r2SCAN gives the Hf3PtC2(001) surface (space group Cmcm) a surface formation energy of 1.85 J/m2.

r2SCAN+rVV10 gives the chalcopyrite ZnGeSb2(101) surface (remark: may be polar) a surface formation energy of 0.76 J/m2.

r2SCAN predicts that the Nb4BeSi(100) surface (space group P4/mcc) has a surface formation energy of 2.77 J/m2.

r2SCAN gives the (100) surface of MgFe2Ir4Al (space group P4/mmm) a surface formation energy of 2.43 J/m2.

r2SCAN gives the TiAlSi2C3N(10-11) surface (space group P3m1) (remark: may be polar) a surface formation energy of 2.29 J/m2.

r2SCAN predicts that the WRe2C2(20-23) surface (space group P6_3/mmc) has a surface formation energy of 3.82 J/m2.

r2SCAN predicts that the (112) surface of ZrMn2Fe6 (space group I41/amd) has a surface formation energy of 2.08 J/m2.

r2SCAN predicts that the Li2PtO2(001) surface (space group Immm) has a surface formation energy of 0.78 J/m2.

r2SCAN+rVV10 predicts that the (100) surface of Cu3AsTe4 (space group P-43m) has a surface formation energy of 0.47 J/m2.

r2SCAN+rVV10 predicts that the In2Sb2S(11-20) surface (space group R-3m) (remark: perhaps lowered by a distortion) has a surface formation energy of 0.25 J/m2.

r2SCAN+U predicts that the (100) surface of La3Mg4Sb5O21 (space group C2) has a surface formation energy of 1.21 J/m2.

r2SCAN predicts that the (10-11) surface of Nb3VBe4B4 (space group P-6m2) has a surface formation energy of 3.60 J/m2.

r2SCAN predicts that the MnFe6Si(021) surface (space group Cmmm) has a surface formation energy of 2.48 J/m2.

PBEsol predicts that the (100) surface of MnFe (space group Pnma) (no spin) has a surface formation energy of 3.54 J/m2.

r2SCAN predicts that the V4CP2(10-11) surface (space group P-62m) has a surface formation energy of 2.37 J/m2.

r2SCAN+rVV10 gives the (0001) surface of SnS2 (space group P63/mmc) a surface formation energy of 0.15 J/m2.

r2SCAN predicts that the Ti4MnGaAl2(110) surface (space group Pmmm) has a surface formation energy of 1.71 J/m2.

r2SCAN predicts that the LuCo4Ge2(310) surface (space group P4_2/mnm) has a surface formation energy of 1.69 J/m2.

PBEsol predicts that the zinc thiogallate(001) surface (space group P-42m) has a surface formation energy of 0.59 J/m2.

r2SCAN+rVV10 gives the Fr3RaPt2PbSb3(100) surface (space group Pm) a surface formation energy of 0.27 J/m2.

PBEsol predicts that the praseodymium trihydride(100) surface (space group Pnnm) has a surface formation energy of 0.92 J/m2.

r2SCAN gives the (331) surface of CaNiPd6 (space group Fm-3m) a surface formation energy of 1.36 J/m2.

PBEsol predicts that the ReTc3(211) surface (space group Pm-3n) has a surface formation energy of 3.11 J/m2.

PBEsol gives the (10-12) surface of TiNb3VTe2Se6 (space group P63/mmc) a surface formation energy of 0.91 J/m2.